We ran LAK on r2SCAN geometries on a Zn atom (bonded to 4 O; 3.92 Å from the defect) at an O vacancy (charge +2; the missing O was bonded to 1 In and 3 Zn; nearest metals Zn at 2.0 Å, Zn at 2.1 Å, In at 2.3 Å, Zn at 2.6 Å and In at 3.2 Å) in amorphous InGaZnO4 (remark: such values missed their lab check; a learned potential made the glass) and found that its ⁶⁷Zn quadrupole coupling C_Q (eQV_zz/h) is 29.6 MHz.